formula	case	theory	remark	average bond length for the stretching mode [Å]	Cartesian IFC between the bonded atoms in the bond direction [eV/Å²]
Q³ α-cristobalite SiO2(101) surface (4.9 SiOH nm⁻²)	band of the antisymmetric Hf-Cl stretch of Cl bonded to Hf (one mode per cell) at the reacting site after the step Zr-O-H* + HfCl4 → Zr-O-HfCl3* + HCl (earlier: ZrCl4 binds at O-H and loses Cl as HCl, then H2O replaces the grafted group's Cl with OH, releasing HCl (three times)), 1.6 nm² cell	r2SCAN+rVV10	the product may have lower forms	2.403	9.8